Computed values

Compound, Space group, Functional, Cohesive energy with SOC [eV per atom]
ZnPt(CN)₆, "Fm3̄m, cubic", DFT-r2SCAN, 5.50
Ir₂(SO₄)₃, "R3̄, rhombohedral", DFT-r2SCAN, 4.38
CaWO₄·2H₂O, "C2/c, monoclinic", r2SCAN+rVV10, 4.99
K₂TaCl₆, "I4/mmm, tetragonal", r2SCAN+rVV10, 3.89
Li2MnHfS4, P2/m, DFT-r2SCAN, 4.57